Calculated properties

Calculations on SnGeF6 [R-3] with r2SCAN+rVV10 yield a computed band gap of 4.5 eV. Calculations on the zinc gold indium telluride Zn2AuInTe4 [I-4] (temperature: 600, bands: hse06, carriers: holes, doping: 19) with AMSET without the carriers' screening of phonons (r2SCAN's bands fitted to HSE06's, with spin-orbit coupling) yield a p-type Seebeck coefficient S (10¹⁹ cm⁻³, 600 K, AMSET) of 348 uV/K, a (S²σ)_max for hole doping (AMSET, T = 600 K) of 17.6 μW/(cm K²), an AMSET best-axis power factor S²σ at optimal hole doping at 600 K of 17.9 μW/(cm K²), a thermoelectric power factor (PF) anisotropy ratio, best/worst axis, with hole doping optimized for the best axis (AMSET, T = 600 K) of 1.0 and a peak p-type ZT at 600 K with an assumed lattice thermal conductivity of 0.68. With MPB, on r2SCAN with the gap of HSE06, we obtain for GaAl4Sb5 [I-4] a minimum waveguide pitch (two guides, λ = 1310 nm) of 902 nm. With DFT-r2SCAN, we obtain for the (100) surface of scandium aluminum nitride Sc6Al2N [Fm-3m] a γ_surf of 1.4 J m⁻². With DFT-HSE06, we obtain for the magnesium cadmium zinc oxide Mg14CdZnO16 [P4/mmm] a net magnetic moment μ of 0.0 Bohr magnetons per atom. With r2SCAN+rVV10, we obtain for the strontium zirconium telluride SrZrTe2 [P63/mmc] a volume per atom of 30 A^3/atom. With r2SCAN+rVV10, we obtain for TlCs2AsTe3 [P213] a mass per unit volume of 5.22 g/cc, an energy above the lowest-energy combination of other phases of 19 meV/atom and a cohesive energy E_c of 2.76 eV per atom. Calculations on vanadium oxysulfate [C2] with r2SCAN+U (remark: the magnetic order is undecided) yield a max. atomic moment of 0.73 μ_B, a μ_0M of 0.15 T and a ferromagnetic stabilization energy relative to the lowest competing magnetic order of 0.0 meV per magnetic atom.